DFT results

the monoclinic Ga2S3(010)/rhombohedral AgScO2(11-20) interface was studied in r2SCAN+rVV10 with HSE06 band edges, where its barrier height for holes going from the film to the substrate equals 1.17 eV and its barrier height for electrons going from the substrate to the film equals 0.62 eV.
a-HfSiO4 with a Mn3Ti overlayer was studied in r²SCAN (remark: a learned potential made the glass; this method failed a lab check: effective work function on HfO₂), where its EWF equals 4.061 eV.
Te in place of Ge at the interface of NiGe(101) on Ge(111) (0.9×10¹⁴ per cm²) was studied in r²SCAN (remark: the reference site may not be converged; an idealized interface; this method failed its lab check), where its energy of segregation from the germanium interior to the interface equals -2.55 eV and its impurity segregation energy (interface minus bulk NiGe) equals -1.31 eV.
Within r2SCAN+rVV10, the Cu(111)/HfSiO4(100) (zircon type) interface (remark: this method failed a lab check: a work of adhesion's change between two substrates) is found to have a W_sep of 0.89 J/m^2, a work of adhesion W_ad (at most 2γ_metal) of 0.89 J/m^2 and a Young's contact angle of 121 °.
Within r²SCAN, TaV2 on Si(111) is found to have a γ_int of -0.14 J/m^2.
cubic TlBr(100) on tetragonal PbTiO3(100) was studied in r2SCAN+rVV10, where its W_sep equals 0.57 J/m^2, its shortest distance across the interface equals 2.68 Å and its interfacial dipole equals -0.75 eV.
the ZrOs/GaSb(110) interface was studied in r²SCAN, where its γ_int equals 0.29 J/m^2.
the cubic CdSe(100)/cubic GaSb(100) interface, lattice match 2 was studied in r2SCAN+rVV10 with HSE06 band edges (remark: this method missed its lab check), where its barrier height for electrons going from the substrate to the film equals -0.36 eV.